Calculated properties

formula	space group	case	theory	remark	atomic volume [Å3/atom]
SeS (selenium monosulfide)	P1, triclinic	(010) in-plane biaxial strain of +1.5%	r²SCAN+D3(BJ)	doubtful: it relaxed to a cell whose proportions differ from the given one's by over 8%	26.1